Simulation summary

Compound; System; Theory; Remark; Result
Ca-substituted wurtzite ZnO (33.3% cation-site substitution); stress-free, one quasi-random Zn32Ca16O48 cell; r2SCAN+rVV10; -; "Zn effective coordination number 4.0; average bond length of Zn 1.984 Å; Ca effective coordination number 4.1; average bond length of Ca 2.224 Å; O effective coordination number 3.7; average bond length of O 2.032 Å"
zinc blende ZnO with Sc on 4.17% of the cation sites and compensating vacancies on 2.08% of the cation sites; stress-free, one quasi-random Zn45Sc2O48 cell; r2SCAN+rVV10; -; "Zn effective coordination number 4.0; average bond length of Zn 1.965 Å; Sc effective coordination number 3.9; average bond length of Sc 1.979 Å; O effective coordination number 3.9; average bond length of O 1.966 Å"
rock salt ZnO with Ca on 25% of the cation sites; stress-free, one quasi-random Zn36Ca12O48 cell; r2SCAN+rVV10; -; "Zn effective coordination number 5.7; average bond length of Zn 2.147 Å; Ca effective coordination number 5.9; average bond length of Ca 2.286 Å; O effective coordination number 5.7; average bond length of O 2.175 Å"
zinc blende ZnO with Ca on 8.33% of the cation sites; stress-free, one quasi-random Zn44Ca4O48 cell; r2SCAN+rVV10; -; "Zn effective coordination number 4.0; average bond length of Zn 1.970 Å; Ca effective coordination number 4.0; average bond length of Ca 2.195 Å; O effective coordination number 3.9; average bond length of O 1.979 Å"
lithium and indium co-doped ZnO, hexagonal BN-like polymorph with planarity enforced, 8.33% and 8.33% of cation sites respectively; stress-free, one quasi-random Zn40Li4In4O48 cell; r2SCAN+rVV10; -; "Zn effective coordination number 4.3; average bond length of Zn 2.021 Å; Li effective coordination number 4.1; average bond length of Li 2.045 Å; In effective coordination number 4.8; average bond length of In 2.095 Å"
polar Pca2₁ phase of Hf0.5Zr0.5O2 with 9.38 cat.% Zn and compensating vacancies on 4.69% of O sites; stress-free, one quasi-random Zr15Hf14Zn3O61 cell; r2SCAN+rVV10; -; "Zn effective coordination number 4.9; average bond length of Zn 2.076 Å; Hf effective coordination number 6.4; average bond length of Hf 2.115 Å; Zr effective coordination number 6.6; average bond length of Zr 2.140 Å"
wurtzite ZnO with Ca on 50% of the cation sites; stress-free, one quasi-random Zn24Ca24O48 cell; r2SCAN+rVV10; -; "Zn effective coordination number 3.9; average bond length of Zn 1.993 Å; Ca effective coordination number 4.5; average bond length of Ca 2.260 Å; O effective coordination number 3.7; average bond length of O 2.091 Å"
anatase TiO2 with 1 Zn for Ti and 1 W for Ti in 8 formula units; lowest arrangement found, stress-free, space group P-42m; r2SCAN+rVV10; not checked against measurements; "effective coordination number (ECoN) of Zn 5.9; maximum zinc offset with respect to its site in the ideal structure 0.00 Å; average W bond length 1.906 Å; minimum bond length around W 1.875 Å; effective coordination number (ECoN) of W 5.8; maximum tungsten offset with respect to its site in the ideal structure 0.00 Å"
magnesium-doped ZnO, hexagonal BN-like polymorph with planarity enforced, 50% cation-site doping; clamped to the wurtzite phase's (0001) plane at +1% biaxial strain, one quasi-random Zn24Mg24O48 cell; r2SCAN+rVV10; -; "Zn effective coordination number 3.6; average bond length of Zn 1.923 Å; Mg effective coordination number 4.1; average bond length of Mg 1.943 Å; O effective coordination number 3.8; average bond length of O 1.934 Å"
Ca-substituted wurtzite ZnO (16.7% cation-site substitution); stress-free, one quasi-random Zn40Ca8O48 cell; r2SCAN+rVV10; -; "Zn effective coordination number 4.0; average bond length of Zn 1.974 Å; Ca effective coordination number 4.0; average bond length of Ca 2.210 Å; O effective coordination number 3.8; average bond length of O 1.994 Å"
In-doped wurtzite ZnO with In on 12.5% of cation sites and charge-compensating vacancies on 6.25% of cation sites; stress-free, one quasi-random Zn39In6O48 cell; r2SCAN+rVV10; -; "Zn effective coordination number 4.0; average bond length of Zn 1.969 Å; In effective coordination number 4.2; average bond length of In 2.075 Å; O effective coordination number 3.7; average bond length of O 1.980 Å"
wurtzite ZnO with Na on 25% of the cation sites and Ga on 25% of the cation sites; stress-free, one quasi-random Zn24Na12Ga12O48 cell; r2SCAN+rVV10; -; "Zn effective coordination number 3.8; average bond length of Zn 1.963 Å; Na effective coordination number 4.0; average bond length of Na 2.204 Å; Ga effective coordination number 3.7; average bond length of Ga 1.853 Å"
TiO2:Zn (anatase, 1 Zn_Ti and 1 Zn_int in 8 formula units); lowest arrangement found, stress-free, space group P1; r2SCAN+rVV10; not checked against measurements; "effective coordination number (ECoN) of Zn 5.3; maximum oxygen offset with respect to its site in the ideal structure 0.18 Å"
zinc and silicon co-doped Al0.75Sc0.25N, hexagonal BN-like polymorph with planarity enforced, 8.33% and 8.33% of cation sites respectively; stress-free, one quasi-random Al28Sc12Si4Zn4N48 cell; r2SCAN+rVV10; -; "Zn effective coordination number 4.5; average bond length of Zn 2.081 Å; N effective coordination number 4.3; average bond length of N 1.979 Å"
ZnO (wurtzite), Li content 4.17% and In content 4.17% of cation sites; stress-free, one quasi-random Zn44Li2In2O48 cell; r2SCAN+rVV10; -; "Zn effective coordination number 4.0; average bond length of Zn 1.966 Å; Li effective coordination number 4.0; average bond length of Li 1.968 Å; In effective coordination number 4.0; average bond length of In 2.058 Å"
wurtzite Zn0.67Mg0.33O with Ga on 12.5% of the cation sites and compensating vacancies on 6.25% of the cation sites; stress-free, one quasi-random Zn23Mg16Ga6O48 cell; r2SCAN+rVV10; -; "Zn effective coordination number 3.9; average bond length of Zn 1.967 Å; Mg effective coordination number 4.0; average bond length of Mg 1.960 Å; Ga effective coordination number 4.0; average bond length of Ga 1.860 Å"
wurtzite ZnO with Ga on 8.33% of the cation sites and compensating vacancies on 4.17% of the cation sites; stress-free, one quasi-random Zn42Ga4O48 cell; r2SCAN+rVV10; -; "Zn effective coordination number 4.0; average bond length of Zn 1.964 Å; Ga effective coordination number 3.9; average bond length of Ga 1.854 Å; O effective coordination number 3.8; average bond length of O 1.951 Å"
h-BN-like bulk Zn0.67Mg0.33O (layers kept flat) with 4.17% of the cations replaced by Na and 2.08% of the O atoms removed for charge compensation; stress-free, one quasi-random Zn30Mg16Na2O47 cell; r2SCAN+rVV10; -; "Zn effective coordination number 4.6; average bond length of Zn 2.034 Å; Mg effective coordination number 4.7; average bond length of Mg 2.027 Å; Na effective coordination number 4.3; average bond length of Na 2.203 Å"
zinc blende ZnO doped with 4.17% Cd on the cation sites; stress-free, one quasi-random Zn46Cd2O48 cell; r2SCAN+rVV10; -; "Zn effective coordination number 4.0; average bond length of Zn 1.967 Å; Cd effective coordination number 4.0; average bond length of Cd 2.163 Å; O effective coordination number 4.0; average bond length of O 1.971 Å"
zinc blende ZnO co-doped with 16.7% Li and 16.7% B on the cation sites; stress-free, one quasi-random Zn32Li8B8O48 cell; r2SCAN+rVV10; -; "Zn effective coordination number 3.9; average bond length of Zn 1.956 Å; B effective coordination number 3.2; average bond length of B 1.417 Å; Li effective coordination number 3.3; average bond length of Li 1.897 Å"
wurtzite ZnO alloyed with Mg at 25% of cation sites, where Mg-containing and Mg-free basal cation planes alternate; stress-free, Zn36Mg12O48 cell; r2SCAN+rVV10; -; "Zn effective coordination number 4.0; average bond length of Zn 1.970 Å; Mg effective coordination number 4.0; average bond length of Mg 1.960 Å; O effective coordination number 4.0; average bond length of O 1.967 Å"
cadmium-doped ZnO, hexagonal BN-like polymorph with planarity enforced, 50% cation-site doping; stress-free, one quasi-random Zn24Cd24O48 cell; r2SCAN+rVV10; -; "Zn effective coordination number 4.2; average bond length of Zn 2.040 Å; Cd effective coordination number 4.8; average bond length of Cd 2.236 Å; O effective coordination number 4.3; average bond length of O 2.123 Å"
ZnO with the flat-layer hexagonal structure, held unbuckled; clamped to the wurtzite phase's (0001) plane at +2% biaxial strain; r2SCAN+rVV10; -; "Zn effective coordination number 3.5; average bond length of Zn 1.928 Å; O effective coordination number 3.5; average bond length of O 1.928 Å"
rock-salt Zn0.67Mg0.33O with 2.08% Ge substitution and 2.08% compensating cation vacancies (both per cation site); stress-free, one quasi-random Zn30Mg16GeO48 cell; r2SCAN+rVV10; -; "Zn effective coordination number 5.9; average bond length of Zn 2.122 Å; Mg effective coordination number 5.9; average bond length of Mg 2.099 Å; Ge effective coordination number 5.9; average bond length of Ge 1.919 Å"
NaCl-type ZnO with Cd substituting 16.7% of the cations; stress-free, one quasi-random Zn40Cd8O48 cell; r2SCAN+rVV10; -; "Zn effective coordination number 5.9; average bond length of Zn 2.139 Å; Cd effective coordination number 5.9; average bond length of Cd 2.271 Å; O effective coordination number 5.8; average bond length of O 2.156 Å"
zinc and tungsten co-doped ZrO2, monoclinic P21/c polymorph, 3.12% and 3.12% of cation sites respectively; stress-free, one quasi-random Zr30ZnWO64 cell; r2SCAN+rVV10; -; "Zn effective coordination number 5.6; average bond length of Zn 2.134 Å; Zr effective coordination number 6.7; average bond length of Zr 2.139 Å; W effective coordination number 6.3; average bond length of W 1.971 Å"
wurtzite ZnO with Li on 25% of the cation sites and In on 25% of the cation sites; stress-free, one quasi-random Zn24Li12In12O48 cell; r2SCAN+rVV10; -; "Zn effective coordination number 3.9; average bond length of Zn 1.964 Å; Li effective coordination number 3.6; average bond length of Li 1.949 Å; In effective coordination number 4.2; average bond length of In 2.089 Å"
Si-doped wurtzite ZnO with Si on 4.17% of cation sites and charge-compensating vacancies on 4.17% of cation sites; stress-free, one quasi-random Zn44Si2O48 cell; r2SCAN+rVV10; -; "Zn effective coordination number 3.9; average bond length of Zn 1.962 Å; Si effective coordination number 3.9; average bond length of Si 1.648 Å; O effective coordination number 3.6; average bond length of O 1.926 Å"
polar Pca2₁ phase of ZrO2 with 6.25 cat.% Zn and compensating vacancies on 3.12% of O sites; stress-free, one quasi-random Zr30Zn2O62 cell; r2SCAN+rVV10; -; "Zn effective coordination number 5.0; average bond length of Zn 2.078 Å; Zr effective coordination number 6.6; average bond length of Zr 2.138 Å; O effective coordination number 3.4; average bond length of O 2.135 Å"
zinc blende ZnO doped with 41.7% Cd on the cation sites; stress-free, one quasi-random Zn28Cd20O48 cell; r2SCAN+rVV10; -; "Zn effective coordination number 4.0; average bond length of Zn 1.973 Å; Cd effective coordination number 4.0; average bond length of Cd 2.180 Å; O effective coordination number 3.7; average bond length of O 2.033 Å"
Mg-substituted wurtzite ZnO (16.7% cation-site substitution); (0001) film at -1% biaxial strain, one quasi-random Zn40Mg8O48 cell; r2SCAN+rVV10; -; "Zn effective coordination number 4.0; average bond length of Zn 1.962 Å; Mg effective coordination number 4.0; average bond length of Mg 1.951 Å; O effective coordination number 4.0; average bond length of O 1.960 Å"
ZnO (wurtzite), Na content 8.33% and Ga content 8.33% of cation sites; stress-free, one quasi-random Zn40Na4Ga4O48 cell; r2SCAN+rVV10; -; "Zn effective coordination number 3.9; average bond length of Zn 1.963 Å; Na effective coordination number 4.0; average bond length of Na 2.189 Å; Ga effective coordination number 4.0; average bond length of Ga 1.871 Å"